Simulation summary

La4 Mn1 O1 S6 (space group P63mc), (10-10) face by r2SCAN => specific surface energy 0.66 J/m²
Ag2 Se1 Sn1 Te2 (space group Cmc21) by r²SCAN+rVV10 => highest conduction- or valence-band effective mass m* in any direction 1.72 m₀
Co3 Mn1 Si4 (space group R3), double counting: fixed, bands: pbesol, kelvin: 600, wavelength: 5000 by PBEsol+DMFT at 600 K with a fixed double counting => E_g from paramagnetic DMFT optics 0.0 eV, reflectivity at 5000 nm (DMFT) 75 %, α(5000 nm) from DMFT 19.1 per μm, DMFT optical spectral weight below 0.5 eV relative to band theory 90 %, solar absorptance α_s of the smooth metallic surface (DMFT) 53 %, light transmittance τ_v (metal film, thickness 10 nm, DMFT) 28 %
Ag1 Be2 Ga1 S4 (space group I-42m), temperature: 300, mass of: S, mass: 79.0 by Boltzmann equation in r²SCAN, with S's mass set to 79 => Tr(κ_ph)/3 at T = 300 K from the phonon Boltzmann equation at the r2SCAN level, with one atomic species assigned a different mass 6.79 W/mK, lattice thermal conductivity along the most conductive direction at 300 K (BTE, r2SCAN, atomic mass of one element changed) 7.18 W/mK, minimum over directions of the lattice thermal conductivity κ_l at 300 K from r2SCAN Boltzmann transport with mass substitution on one element 6.02 W/mK, κ_lat anisotropy ratio (max/min) at 300 K from the r2SCAN phonon BTE with mass substitution on a single element 1.19, κ_lat (avg., isotopically pure, 300 K, r2SCAN-BTE, mass of one element modified) 6.87 W/mK, mean relative phonon linewidth at 300 K (BTE, r2SCAN, one element's mass changed) 1.13 %